Simulation summary

## AcN in P63mc
DFT-r2SCAN results
shear modulus (Hill average): 17.95 GPa
Young's modulus (Hill average): 50.11 GPa
elastic constant C11: 110.1 GPa
elastic constant C12: 84.34 GPa
elastic constant C13: 69.85 GPa